Formula, Case, Theory, Remark, Result
polar orthorhombic (Pca21) Hf0.5Zr0.5O2 with C on 6.25% of the cation sites, "stress-free, one quasi-random Hf15Zr15C2O64 cell, lowest unconstrained path found for polarization reversal in 32 formula units", HSE06 on r2SCAN+rVV10 geometries, -, calculated electronic band gap (at the transition state) 4.87 eV
"MoO2F2 + HCHO → Mo(HCOO)(OH)F2 (addition, gas phase)", -, PBE0-D3(BJ)//ωB97X-D3(BJ), not checked against measurements, H(TS) − H(separated reactants) at 298 K for triplet step 2 of 2 223.0 kJ mol⁻¹
underdense amorphous InGaZnO4 of density 5.24 g/cm³, "Zn atom (bonded to 4 O at 1.92 to 2.04 Å), quenched sample no. 6, free of defects", r2SCAN meta-GGA, such values missed their lab check; a learned potential made the glass, C_Q(⁶⁷Zn) -18.2 MHz; electric field gradient asymmetry parameter 0.86
amorphous Al2O3 with 7.2 OH per nm², "butylsilane adsorbed, 1.11 nm² cell", transition-state theory on HSE06-D3(BJ)//r2SCAN+rVV10, not checked against measurements; includes a surface proton's move; one patch of a glass that a learned potential made; the slab has a lower form, "E_a(molecular desorption, 250 °C) in the Arrhenius rate law 0.79 eV; lg(k_des/s⁻¹), molecular desorption, T = 150 °C 8.2; lg(k_des/s⁻¹), molecular desorption, T = 250 °C 10.0; lg(k_des/s⁻¹), molecular desorption, T = 350 °C 11.2; lg(k_des/s⁻¹), molecular desorption, T = 450 °C 12.1"
reaction of SiCl4 with SiH4 to form SiH3SiCl3 and HCl in the gas phase, -, ωB97M-V//ωB97X-D3(BJ), not checked against measurements, activation enthalpy at 298 K relative to the separated reactants on the singlet surface 272.6 kJ mol⁻¹
"H-covered Ge(110) surface, apart from the reacting sites", "reaction AsH3(g) → AsH2* + H* (dissociative adsorption) at two bonded surface atoms (bare Ge and bare Ge), 1.36 nm² surface cell", HSE06-D3(BJ)//r2SCAN+rVV10 with a ωB97M-V cluster correction, not checked against measurements, "precursor-state adsorption energy before reaction (negative = bound) -0.75 eV; reaction energy ΔE, separated reactants → product -1.93 eV"
am-In2O3, "O atom (bonded to 4 In at 2.11 to 2.30 Å) (the higher in coupling of 2 such), quenched sample no. 3, free of defects", LAK on r2SCAN geometries, such values missed their lab check; a learned potential made the glass, C_Q (e²qQ/h) of ¹⁷O 2.08 MHz
"SiH3-H oxidation at the Si-H bond (oxidant: HO2⁻, solvent: water)", "stepwise oxidative pathway, 1 M etchant, 3 added explicit waters", DLPNO-CCSD(T)/CBS//B3LYP-D4 plus ωB97M-V/SMD solvation, this method missed its lab check; the change with temperature is unreliable, per-bond log10 TST rate (rate in s⁻¹) for 1 M etchant at T = 80 °C 1.4